Simulation summary

AlIn4P3SbAs (P1)
functional: r2SCANh
calculated bandgap energy: 1.0 eV